Simulation summary

crystal, symmetry, functional, remark, formation energy from the elements [eV atom⁻¹]
HgLi₂SiTe₄, "I4̄2m, no. 121", DFT-r2SCAN, -, -0.54
Ga₆Cr₄TiZr₅, "Amm2, no. 38", DFT-PBE, -, -0.30
Rh₉Mo, "P6̄m2, no. 187", PET-MAD-S 1.6 (machine-learned potential), -, -0.02
CuCoTi₂, "P4/mmm, no. 123", SevenNet-0 (machine-learned potential), -, -0.26
SnFe₄Ti₂C, "R3̄m, no. 166", DFT-PBE, doubtful: it includes the strain energy of another functional's geometry, 0.31
YScInN3, Imm2, DFT (LDA), doubtful: it includes the strain energy of another functional's geometry, -1.43
MoPtSeTe₃, "P3m1, no. 156", DFT-r2SCAN, doubtful: it includes the strain energy of another functional's geometry, -0.24
ZnCr₃N, "Pm3̄m, no. 221", DFT-PBE, "doubtful: a missing or small moment may come from starting with too little spin, or none", -0.15
Sn₄Te₃Se, "R3m, no. 160", PET-OMat-S (machine-learned potential), -, -0.33
Hf3GeO8, P2/m, DFT-PBE, -, -2.93
YSc2N3, P4/mmm, PET-MAD-S 1.6 (machine-learned potential), -, -2.08
Zn₄MgO₅, "R3m, no. 160", DFT-PBE, -, -1.67